Calculated properties

anatase-type SnO2 by r²SCAN → electron density-of-states effective mass 0.25 m_e, electron effective mass in the lightest direction 0.24 m_e, effective electron mass m_n* in the direction of largest mass 0.26 m_e, interband spacing to the next-higher band at the electron band edge 4.04 eV, hole density-of-states effective mass 11.74 m_e, m_h* along the lightest direction 3.10 m_e [lab value: SnO2 (P42/mnm): electron mass = 0.3 m_e (density-of-states)]
rhombohedral AuScO2 (R-3m) by r²SCAN → electron density-of-states effective mass 1.21 m_e, electron effective mass in the lightest direction 0.36 m_e, effective electron mass m_n* in the direction of largest mass 1.04 m_e, interband spacing to the next-higher band at the electron band edge 1.29 eV, hole density-of-states effective mass 2.32 m_e, m_h* along the lightest direction 0.36 m_e
orthorhombic Mn2SnSeS3 (Amm2) by r²SCAN+rVV10 → electron density-of-states effective mass 0.46 m_e, electron effective mass in the lightest direction 0.37 m_e, effective electron mass m_n* in the direction of largest mass 0.51 m_e, interband spacing to the next-higher band at the electron band edge 1.97 eV, hole density-of-states effective mass 1.00 m_e, m_h* along the lightest direction 0.30 m_e
cubic CuAl5Se8 (F-43m) by r²SCAN → electron density-of-states effective mass 0.17 m_e, electron effective mass in the lightest direction 0.19 m_e, effective electron mass m_n* in the direction of largest mass 0.19 m_e, interband spacing to the next-higher band at the electron band edge 0.22 eV, hole density-of-states effective mass 6.49 m_e, m_h* along the lightest direction 1.13 m_e
WMoSe4 (P-6m2) by r²SCAN → electron density-of-states effective mass 2.08 m_e, electron effective mass in the lightest direction 0.55 m_e, interband spacing to the next-higher band at the electron band edge 0.33 eV, hole density-of-states effective mass 1.86 m_e, m_h* along the lightest direction 0.49 m_e, largest principal effective mass of holes 20.44 m_e
trigonal LiCrSn2Se6 (P-31m) by r²SCAN+rVV10 → electron density-of-states effective mass 2.13 m_e, electron effective mass in the lightest direction 0.65 m_e, effective electron mass m_n* in the direction of largest mass 1.20 m_e, interband spacing to the next-higher band at the electron band edge 0.29 eV, hole density-of-states effective mass 2.39 m_e, m_h* along the lightest direction 0.37 m_e
Cs2TlSbI6 (Fm-3m) by r²SCAN+rVV10 → electron density-of-states effective mass 0.82 m_e, electron effective mass in the lightest direction 0.22 m_e, effective electron mass m_n* in the direction of largest mass 0.22 m_e, interband spacing to the next-higher band at the electron band edge 0.00 eV, hole density-of-states effective mass 0.08 m_e, m_h* along the lightest direction 0.09 m_e
β-ZrI2 by r²SCAN → electron density-of-states effective mass 4.43 m_e, electron effective mass in the lightest direction 0.40 m_e, interband spacing to the next-higher band at the electron band edge 0.01 eV, hole density-of-states effective mass 1.23 m_e, m_h* along the lightest direction 0.74 m_e, largest principal effective mass of holes 0.97 m_e